First-principles data

formula  space group  functional  result
LaO(NO3)  Pcca, No. 54  r2SCAN+rVV10  La RMS displacement per axis at 298 K 0.080 angstrom; N RMS displacement per axis at 298 K 0.111 angstrom; O RMS displacement per axis at 298 K 0.135 angstrom
PbTi3O7  P2_1/m, No. 11  r2SCAN  Pb RMS displacement per axis at 298 K 0.095 angstrom; Ti RMS displacement per axis at 298 K 0.068 angstrom; O RMS displacement per axis at 298 K 0.081 angstrom
Ba5Sb2O2  P4/mmm, No. 123  r2SCAN+rVV10  Ba RMS displacement per axis at 298 K 0.131 angstrom; Sb RMS displacement per axis at 298 K 0.118 angstrom; O RMS displacement per axis at 298 K 0.116 angstrom
Ru2VGa  Fm-3m  r2SCAN  Ru RMS displacement per axis at 298 K 0.053 angstrom; V RMS displacement per axis at 298 K 0.062 angstrom; Ga RMS displacement per axis at 298 K 0.062 angstrom
beta-NaFeO2-type MgSiN2  -  r2SCAN  Mg RMS displacement per axis at 298 K 0.069 angstrom; Si RMS displacement per axis at 298 K 0.052 angstrom; N RMS displacement per axis at 298 K 0.062 angstrom
MgFeGaO4  Imma, No. 74  r2SCAN+U  Mg RMS displacement per axis at 298 K 0.069 angstrom; Fe RMS displacement per axis at 298 K 0.065 angstrom; Ga RMS displacement per axis at 298 K 0.063 angstrom; O RMS displacement per axis at 298 K 0.069 angstrom
Rb2CaMnF6  Fm-3m, No. 225  r2SCAN+U  Rb RMS displacement per axis at 298 K 0.134 angstrom; Ca RMS displacement per axis at 298 K 0.083 angstrom; Mn RMS displacement per axis at 298 K 0.083 angstrom; F RMS displacement per axis at 298 K 0.155 angstrom
BaTi3(BO3)4  C2, No. 5  r2SCAN+U  Ba RMS displacement per axis at 298 K 0.086 angstrom; Ti RMS displacement per axis at 298 K 0.068 angstrom; B RMS displacement per axis at 298 K 0.074 angstrom; O RMS displacement per axis at 298 K 0.088 angstrom
NaBa3IrO6  R-3c, No. 167  r2SCAN  Na RMS displacement per axis at 298 K 0.101 angstrom; Ba RMS displacement per axis at 298 K 0.083 angstrom; Ir RMS displacement per axis at 298 K 0.061 angstrom; O RMS displacement per axis at 298 K 0.089 angstrom
Ca2MgSn3Te6  C2/m, No. 12  r2SCAN+rVV10  Ca RMS displacement per axis at 298 K 0.111 angstrom; Mg RMS displacement per axis at 298 K 0.150 angstrom; Sn RMS displacement per axis at 298 K 0.130 angstrom; Te RMS displacement per axis at 298 K 0.110 angstrom
CaTaO2N  Pmc21  r2SCAN  Ca RMS displacement per axis at 298 K 0.085 angstrom; Ta RMS displacement per axis at 298 K 0.055 angstrom; O RMS displacement per axis at 298 K 0.081 angstrom; N RMS displacement per axis at 298 K 0.075 angstrom
BaZnS2  Pnma, No. 62  r2SCAN+rVV10  Ba RMS displacement per axis at 298 K 0.111 angstrom; Zn RMS displacement per axis at 298 K 0.103 angstrom; S RMS displacement per axis at 298 K 0.114 angstrom